Simulation summary

At the DFT-r2SCAN level, an O atom (bonded to 1 Ga and 3 Zn; to 1 Ga and 2 Zn without the defect; 2.82 Å from the defect) at an O vacancy holding two H (charge 0; as two H on metals; the missing O was bonded to 2 In, 1 Ga and 1 Zn; nearest metals In at 2.1 Å, In at 2.1 Å, Ga at 2.3 Å, Zn at 2.8 Å and Ga at 3.3 Å) in amorphous In-Ga-Zn oxide (In:Ga:Zn = 3:1:2) (remark: not checked against measurements; a learned potential made the glass; includes a lasting rearrangement of the glass; with the core hole its sign may differ) shows an initial-state O 1s binding-energy shift (relative to its element's mean in the defect-free film) of 0.23 eV and an initial-state O 1s binding-energy shift (relative to the same atom without the defect) of 0.51 eV. At the DFT-r2SCAN level, an O atom (bonded to 2 In, 1 Ga and 1 Zn; 3.89 Å from the defect) at interstitial H (charge -1; as H on metal; nearest metals Ga at 1.6 Å, In at 2.0 Å, Ga at 2.9 Å, Ga at 3.1 Å and Ga at 3.1 Å) in amorphous InGaZnO4 of low density (5.24 g/cm³) (remark: not checked against measurements; a learned potential made the glass; usually not the lowest form at this charge; without the cell's charged background, about 0.2 eV higher per unit of positive charge; with the core hole its sign may differ) shows an initial-state O 1s binding-energy shift (relative to its element's mean in the defect-free film) of -0.16 eV and an initial-state O 1s binding-energy shift (relative to the same atom without the defect) of -0.18 eV. At the DFT-r2SCAN level, an O atom (bonded to 4 Ga; to 3 Ga without the defect; 2.99 Å from the defect) at an O vacancy (charge 0; the missing O was bonded to 3 Ga; nearest metals Ga at 1.4 Å, Ga at 1.5 Å, Ga at 2.3 Å, Ga at 3.2 Å and Ga at 3.6 Å) in amorphous Ga2O3 (remark: not checked against measurements; a learned potential made the glass; with the core hole its sign may differ) shows an initial-state O 1s binding-energy shift (relative to its element's mean in the defect-free film) of -0.56 eV and an initial-state O 1s binding-energy shift (relative to the same atom without the defect) of -0.25 eV. At the DFT-r2SCAN level, an O atom (bonded to 2 In and 1 Ga; 3.22 Å from the defect) at an O vacancy (charge +2; the missing O was bonded to 1 In and 2 Ga; nearest metals In at 2.0 Å, Ga at 2.6 Å, Ga at 2.7 Å, Zn at 3.1 Å and Zn at 3.3 Å) in amorphous oxide with a metal composition of In:Ga:Zn = 2:1:1 (remark: not checked against measurements; a learned potential made the glass; without the cell's charged background, about 0.2 eV higher per unit of positive charge; with the core hole its sign may differ) shows an initial-state O 1s binding-energy shift (relative to its element's mean in the defect-free film) of 0.46 eV and an initial-state O 1s binding-energy shift (relative to the same atom without the defect) of 0.16 eV. At the DFT-r2SCAN level, an O atom (bonded to 2 Ga and 2 Zn; 2.83 Å from the defect) at interstitial H (charge -1; as H on metal; nearest metals Ga at 1.6 Å, Zn at 1.9 Å, Ga at 2.5 Å, Zn at 3.2 Å and Zn at 3.5 Å) in amorphous oxide with a metal composition of In:Ga:Zn = 1:3:6 (remark: not checked against measurements; a learned potential made the glass; usually not the lowest form at this charge; without the cell's charged background, about 0.2 eV higher per unit of positive charge; with the core hole its sign may differ) shows an initial-state O 1s binding-energy shift (relative to its element's mean in the defect-free film) of 0.15 eV and an initial-state O 1s binding-energy shift (relative to the same atom without the defect) of -0.25 eV. At the DFT-r2SCAN level, an O atom (bonded to 4 In; 3.02 Å from the defect) at an O vacancy holding one H (charge +1; as H on metal; the missing O was bonded to 3 In; nearest metals In at 1.6 Å, In at 2.2 Å, In at 2.4 Å, In at 3.1 Å and In at 3.8 Å) in glassy In$_2$O$_3$ (remark: not checked against measurements; a learned potential made the glass; includes a lasting rearrangement of the glass; without the cell's charged background, about 0.2 eV higher per unit of positive charge; with the core hole its sign may differ) shows an initial-state O 1s binding-energy shift (relative to its element's mean in the defect-free film) of 0.28 eV and an initial-state O 1s binding-energy shift (relative to the same atom without the defect) of 0.40 eV. At the DFT-r2SCAN level, an O atom (bonded to 2 In, 1 Ga and 1 Zn; 2.28 Å from the defect) at an O vacancy (charge 0; the missing O was bonded to 2 In and 2 Ga; nearest metals Ga at 1.5 Å, Ga at 1.9 Å, In at 2.4 Å, In at 2.5 Å and Zn at 3.5 Å) in amorphous In-Ga-Zn oxide (In:Ga:Zn = 4:2:3) (remark: not checked against measurements; a learned potential made the glass; it may ionize in a larger cell; with the core hole its sign may differ) shows an initial-state O 1s binding-energy shift (relative to its element's mean in the defect-free film) of 0.34 eV and an initial-state O 1s binding-energy shift (relative to the same atom without the defect) of 0.21 eV. At the DFT-r2SCAN level, an O atom (bonded to 1 Ga and 2 Zn; 3.62 Å from the defect) at interstitial H (charge +1; as a hydroxyl; nearest metals Ga at 2.5 Å, Zn at 2.5 Å, Zn at 2.5 Å, Zn at 2.6 Å and Zn at 2.9 Å) in amorphous oxide with a metal composition of In:Ga:Zn = 1:1:4 (remark: not checked against measurements; a learned potential made the glass; without the cell's charged background, about 0.2 eV higher per unit of positive charge; with the core hole its sign may differ) shows an initial-state O 1s binding-energy shift (relative to its element's mean in the defect-free film) of -0.01 eV and an initial-state O 1s binding-energy shift (relative to the same atom without the defect) of 0.29 eV. At the DFT-r2SCAN level, an O atom (bonded to 1 In, 1 Ga and 1 Zn; 3.54 Å from the defect) at interstitial H (charge +1; as a hydroxyl; nearest metals In at 2.3 Å, In at 2.6 Å, Zn at 2.6 Å, In at 2.6 Å and In at 2.8 Å) in amorphous oxide with a metal composition of In:Ga:Zn = 4:1:1 (remark: not checked against measurements; a learned potential made the glass; without the cell's charged background, about 0.2 eV higher per unit of positive charge; with the core hole its sign may differ) shows an initial-state O 1s binding-energy shift (relative to its element's mean in the defect-free film) of 0.18 eV and an initial-state O 1s binding-energy shift (relative to the same atom without the defect) of 0.04 eV. At the DFT-r2SCAN level, an O atom (bonded to 4 In; 3.08 Å from the defect) at an O vacancy (charge +2; the missing O was bonded to 4 In and 1 Zn; nearest metals Zn at 2.2 Å, In at 2.5 Å, In at 2.6 Å, In at 2.7 Å and In at 2.8 Å) in amorphous In-Zn oxide (In:Zn = 5:1) (remark: not checked against measurements; a learned potential made the glass; without the cell's charged background, about 0.2 eV higher per unit of positive charge; with the core hole its sign may differ) shows an initial-state O 1s binding-energy shift (relative to its element's mean in the defect-free film) of 0.57 eV and an initial-state O 1s binding-energy shift (relative to the same atom without the defect) of 0.24 eV.